{"compound": "trigonal RbCdBiI6", "space_group": "P312, No. 149", "system": "at 4.5 GPa", "method": "DFT-HSE06", "volume [Å³ per atom]": 38.4}
{"compound": "tetragonal Cd3WN4", "space_group": "I-42m, No. 121", "method": "PET-OMAD-S (machine-learned potential)", "bulk modulus [GPa]": 126}
{"compound": "Ta5Ru", "space_group": "C2/m", "system": "+3% uniaxial strain along [010]", "method": "r2SCAN+D3(BJ)+SOC", "volume [Å³ per atom]": 17.1}
{"compound": "Pb5Se3Te2", "space_group": "Immm", "method": "DFT-HSE06", "computed smallest direct gap [eV]": 0.802}